| formula | space group | functional | average volume per atom [Å3/atom] |
|---|---|---|---|
| monoclinic In5GaSe6 | Cm, monoclinic | rVV10 | 29.8 |